When O12 Ru4 Sr3 (101) (I4/mmm) is calculated with DFT-r2SCAN, the surface energy σ is 1.24 J/m².

We ran DFT-r2SCAN on Ba1 Cu4 La1 (10-13) (P6/mmm) and found that its surface energy σ is 0.81 J/m².